First-principles data

In2SeS in P3m1, sheet, 2 layers by HSE06@PBE => E_vac − E_VBM 6.18 eV
Pt2Ni6GeSi3 in Pm, #6, Al-on-Si substitution (site 1 of 3), sublattice concentration 1/6 by PBEsol => energy of substitution -0.43 eV
BiSb3SeTe5 in Cm, #8 by PBE (remark: without LO-TO splitting) => highest-frequency Γ mode without LO–TO splitting 166 cm-1
TaNbW2S8, I substituting for S (next to 1 Nb, 1 Ta and 1 W) in a sheet, 1 in 24 by r²SCAN+SOC (remark: doubtful: it includes the strain energy of another functional's geometry) => energy of substitution 0.70 eV
Li9Al4 in P-1, #2, (100) surface plane, 4.3 Å thick film by LDA (remark: doubtful: it includes the strain energy of another functional's geometry) => specific surface energy 0.96 J/m2
Nb2C in Pnma by r2SCAN => mean atomic volume 14.1 Å^3/atom
Cd3HgSe4 in Pc, #7 by PET-OMat-S (machine-learned potential) => mean atomic volume 30.1 Å^3/atom
nickel disilicide in Fm-3m, #225 by PBE => electronic density of states near the Fermi level (within about 0.4 eV) 0.293 states/eV per atom
Al2AsP in Pmc2_1, #26, (010) surface plane, 6.8 Å thick film by HSE06@PBE => E_vac − E_VBM 5.76 eV
TiPBr in P3m1, #156, neutral Ti-on-P antisite, 27-atom cell, μi = μi(pure element) by PBE+D3(BJ) => ΔEf 1.26 eV
Co5Ni in P2/m, #10, (001) surface plane, 6.0 Å thick film by PBEsol => average nearest-neighbor distance ⟨dNN⟩ 2.421 angstrom, distance between the top and bottom atomic planes of the slab 3.939 angstrom, shortest nearest-neighbor distance 2.420 angstrom
Zr4CAs4 in I4/mmm, #139 by PET-OMat-S (machine-learned potential) => mean atomic volume 26.5 Å^3/atom